We ran r2SCAN on Ba2Rh12Sb7 (P-6) and found that its average formation energy E_f for a vacancy set is 0.93 eV.

When the (111) surface of Mg6Pt (Cmcm) is calculated with r2SCAN, the specific surface energy is 0.9 J m-2.

We ran r2SCAN on the (320) surface of Cd2SeS (Pna21) and found that its specific surface energy is 0.4 J m-2.

When ThSi2 (I41/amd) is calculated with r2SCAN, the D_calc is 7.77 g/cc, the E_hull (compound itself excluded from the hull) is 14 meV/atom, the cohesive energy (E_coh) is 5.71 eV/atom and the N(EF) is 0.68 per eV per atom. Experimentally, ThSi2 (I41/amd) has a density of 7.96 g/cm³ (tetragonal, 289 K).

When a neutral V(Fe) center in tetragonal FeRuSi2Tb2 (P-4m2) (Fe-rich) is calculated with r²SCAN+rVV10, the defect formation energy is 1.3 eV.

We ran r2SCAN on rhombohedral AsGaInP (R3m) and found that its shear modulus G is 39 GPa and its elastic modulus (E) is 97 GPa.

When tetragonal Ge2MnPd7 (I4/mmm) (elements: metals) is calculated with r2SCAN, the ΔE for the lowest-energy site swap of two unlike atoms is 1.04 eV.

When monoclinic OsTi8W2 (C2/m) is calculated with r2SCAN, the atomic volume is 16 Å3/atom.

When Cu2MgSiSeS3 (Cm) is calculated with r2SCAN, the vertical energy gap from the conduction band edge to the next band up is 0.36 eV, the closest approach in energy of the top valence band to the next lower band around the VBM is 0.01 eV, the mh* along the lightest direction is 0.96 m₀, the effective hole mass mh* along the direction of largest mass is 1.58 m₀, the absolute VBM offset between spin channels is 0.00 eV and the separation ΔE between the top valence band and the next lower band at the hole band edge is 0.01 eV.

When tetragonal Ag2AlGaTe4 (I-4) is calculated with r²SCAN+rVV10, the D_calc is 5.66 g/cc, the E_hull (compound itself excluded from the hull) is 1 meV/atom and the cohesive energy (E_coh) is 3.24 eV/atom.

When a neutral V(Sb) center in monoclinic Sb3Te6Y (P2_1/m) (Sb-rich) is calculated with r2SCAN, the defect formation energy is 0.6 eV.

We ran HSE06 on orthorhombic As3Ba3In (Pnma) and found that its calculated bandgap energy is 1.1 eV.

We ran r²SCAN+rVV10 on orthorhombic AsInSe (Cmcm) and found that its D_calc is 5.14 g/cc, its E_hull (compound itself excluded from the hull) is 183 meV/atom, its cohesive energy (E_coh) is 3.07 eV/atom and its N(EF) is 0.18 per eV per atom.

We ran r²SCAN+rVV10 on orthorhombic GaHo3S6(110) surface (Cmc2_1) (remark: 4f levels left out) and found that its electron affinity (semilocal DFT) is 3.57 eV and its semi-local DFT ionization potential (IP) is 5.99 eV.

We ran HSEsol on tetragonal GeIn2S (I-42d) and found that its atomic volume is 27 Å3/atom.

When monoclinic Mg3Pr4Ru2 (P2/m) is calculated with r2SCAN, the D_calc is 5.68 g/cc, the E_hull (compound itself excluded from the hull) is 50 meV/atom and the N(EF) is 0.86 per eV per atom.

When BiInSe2 (C2/m) is calculated with r²SCAN+rVV10, the D_calc is 6.63 g/cc, the E_hull (compound itself excluded from the hull) is 42 meV/atom, the cohesive energy (E_coh) is 3.13 eV/atom and the N(EF) is 0.02 per eV per atom.

When hexagonal Fe3Hf2Si(10-12) surface (P6_3/mmc) is calculated with r2SCAN, the specific surface energy is 2.6 J m-2.

We ran the study of a defect (r²SCAN, along one configuration coordinate) on a Si(N) center in monoclinic Al3GaN4 (Pm) and found that its defect luminescence FWHM at 300 K is 0.54 eV and its Huang-Rhys factor of the defect is 7.8.

We ran r2SCAN on rhombohedral Cl2CsKO8(10-14) surface (R-3m) and found that its specific surface energy is 0.1 J m-2.

We ran the study of doping limits (r²SCAN+rVV10, against HSE06's band edges) on monoclinic CdCu2S2SnTe2 (C2) and found that its p-type dopability limit above the valence band edge is 0.10 eV and its E_CBM − E_pin for n-type doping is 0.307 eV.

We ran r2SCAN on monoclinic O8Sr3Ti3 (C2/m) and found that its ΔHf is -3.3 eV/atom.

We ran r²SCAN+U on monoclinic CuLa3O6 (P2/m) and found that its K0 is 128 GPa.

When monoclinic Pb2O3 (lead sesquioxide) (P2_1/c) is calculated with G0W0@r²SCAN, the quasi-particle gap from single-shot GW is 2.24 eV.